Calculations on the (1 0 0) surface plane of K2HgGeSe4 [I-42m, tetragonal] (15.9 Å thick) with r²SCAN yield a surface energy of 0.23 J/m².

With HISS+SOC, we obtain for the (100) surface of Li3NbO4 [I4/mmm] (6.1 Å film) a calculated band gap of 4.02 eV.

Calculations on bismuth on the hafnium site in Ca2HfO4 [Pbam, orthorhombic] (site fraction 1/4) with HSE06 (remark: doubtful: it includes the strain energy of another functional's geometry) yield a substitution energy of 9.00 eV.

Calculations on the (11-20) surface of Ga3Al2N2As3 [R3m] (3.7 Å film) with r²SCAN yield an electron affinity of 3.17 eV.

With HSE03, we obtain for the (110) surface of Ca3SnSe4 [P4/mmm] (14.7 Å film) an ionization energy of 3.97 eV.

Calculations on the (0001) surface of Mg2In7 [P-31m] (7.3 Å film) with r²SCAN yield a surface energy of 0.53 J/m².

With AM05, we obtain for a neutral In vacancy in Ti6In2N [P-3m1] (27-atom cell) a density of states within about 0.4 eV of the Fermi level of 1.261 states/eV per atom.

With HSE12s, we obtain for AgAl5 [P-3m1, trigonal] a density of states within about 0.4 eV of the Fermi level of 0.337 states/eV per atom.

Calculations on an ultrathin sheet of RuTlOCl4 with rMS-RPBEl yield a work function of 6.56 eV.

Calculations on the (11-20) surface plane of Ba2PtSi [R3m, rhombohedral] (6.5 Å thick) with r²SCAN yield a density of states within about 0.2 eV of the Fermi level of 1.038 states/eV per atom.

With LDA, we obtain for Ag3Zn3Ga2 [C2/m, monoclinic] (remark: doubtful: it includes the strain energy of another functional's geometry) a formation energy of 0.00 eV per atom.

Calculations on the (10-10) surface of TiCrAs [P-62m] (5.7 Å film) with r²SCAN (remark: doubtful) yield a work function of 4.06 eV.

Calculations on YMn2Ga4 [I4/mmm, tetragonal] with PET-OMat-S (machine-learned potential) (remark: without LO-TO splitting) yield a highest zone-center phonon of 238 cm⁻¹.

With r²SCAN, we obtain for the (10-10) surface plane of MgZn2-type LuRe2 (4.6 Å thick) a surface energy of 2.59 J/m².

With vdW-DF, we obtain for magnesium on the iridium site in NbIr3 [Pm-3m, cubic] (with 8.33% magnesium) a density of states within about 0.4 eV of the Fermi level of 0.538 states/eV per atom.

With PET-OMat-S (machine-learned potential), we obtain for CsK3NiO4 [Cm, monoclinic] a transverse speed of sound in a polycrystal of 1.596 km/s and an elastic Debye temperature of 193.1 K.